Simulation summary

We ran r²SCAN on Sc2IrPt3Ge4 (P-4m2) and found that its permittivity at 633 nm (ε1) is 2.0 and its permittivity at 633 nm (ε2) is 20.

When Ag3AuTe2 (Ibam) is calculated with r2SCAN+rVV10, the permittivity at 633 nm (ε1) is 12 and the permittivity at 633 nm (ε2) is 15.